DFT results

When CaSi (P63/mmc) is calculated with PBE+D3(BJ), the DOS within ~0.2 eV of E<sub>F</sub> is 0.335 states/eV per atom, the mean Fermi velocity ⟨v<sub>F</sub>⟩ is 9.720 10⁵ m/s and the structural energy difference relative to the Cmcm form is 518.0 meV/atom.
We ran PBEsol on HfTaNi<sub>6</sub> (#187) (under biaxial strain of -1% in the (11-20) plane) and found that its DOS within ~0.2 eV of E<sub>F</sub> is 0.465 states/eV per atom, its E<sub>strained</sub> − E<sub>unstrained</sub> is 3.242 meV/atom and its mean in-plane stress σ<sub>∥</sub> (positive = tensile) is -4.144 GPa.